Pb2ZrTiO6 (R3m), interstitial F / HSE06 (remark: the guest may have taken a host atom's site) / nearest-neighbor F-Ti distance (charge state +1) 2.08 angstrom
tetragonal barium metatitanate, F at an interstitial site (Fᵢ) / DD-RSH-CAM (remark: the perfect host is probably unstable at 0 K) / nearest-neighbor F-Ti distance (charge state +1) 2.03 angstrom / nearest-neighbor F-Ti distance (charge state -1) 1.90 angstrom